First-principles data

A C atom (in C4H10OSi; bonded to 3 H and C) of the adsorbed product of the step O-H* + O-Si(nPr)(OMe)2* → (O)2Si(nPr)(OMe)* + MeOH (earlier: Si(nPr)(OMe)3 binds at O-H and loses OMe as MeOH) on amorphous SiO2 surface with OH at an areal density of 4.1 nm⁻² (surface coverage 0.69 nm⁻²) was studied in r²SCAN on r²SCAN+rVV10 geometries (remark: one small patch, and a learned potential made the glass; the surface is metastable, as it has a lower form; the product may have lower forms), where its Bader charge of C (ground state) equals 0.06 e, its Bader charge of C (with the core hole, counting its charge) equals -1.11 e and its adsorbate's gain of Bader electrons with the core hole (which overstates the charge transfer) equals 0.06. Within r²SCAN on r²SCAN+rVV10 geometries, a C atom (bonded to 2 H, C and Al; C-C 1.53 Å, C-Al 1.99 Å; one of 2 alike) of intact adsorbed AlEt3 on pristine p(2×2)-reconstructed Si(100) with buckled dimers (surface coverage 0.85 nm⁻²) (remark: at best metastable, as a reacted form is lower) is found to have a Bader charge of C (ground state) of -0.57 e, a Bader charge of C (with the core hole, counting its charge) of -1.27 e, an adsorbate's gain of Bader electrons with the core hole (which overstates the charge transfer) of 0.19 and a range of the initial-state C 1s shifts over the like atoms (highest less lowest) of 0.32 eV. A C atom (in CH3In; bonded to 3 H and In) of reacted InMe3 (split into CH3In (on Ru) and 2 × CH3 (on Ru)) on clean Ru(0001) surface (surface coverage 0.99 nm⁻²) was studied in r²SCAN on r²SCAN+rVV10 geometries (remark: other products may be lower; the hole is probably overscreened in this small cell; a charge-transfer final state, so the main line may lie higher), where its Bader charge of C (with the core hole, counting its charge) equals -1.20 e and its adsorbate's gain of Bader electrons with the core hole (which overstates the charge transfer) equals 0.89. Within r²SCAN on r²SCAN+rVV10 geometries, a C atom (in C8H11O2Si; bonded to H and 2 C; one of 5 alike) of the adsorbed product of the step O-H* + SiPh(OMe)3 → O-SiPh(OMe)2* + MeOH on HfO2(-111) (monoclinic, hydroxylated, 2.3 terminal OH nm⁻² + 2.3 bridging OH nm⁻²) (surface coverage 0.76 nm⁻²) (remark: the product may have lower forms) is found to have a Bader charge of C (ground state) of 0.04 e, a Bader charge of C (with the core hole, counting its charge) of -1.24 e, an adsorbate's gain of Bader electrons with the core hole (which overstates the charge transfer) of 0.11 and a range of the initial-state C 1s shifts over the like atoms (highest less lowest) of 0.12 eV.